First-principles data

We ran optB88-vdW on V2CoNiSi2 [P-4m2] (-1% biaxial strain in the (001) plane) (remark: doubtful) and found that its net moment is 0.1 μB/atom.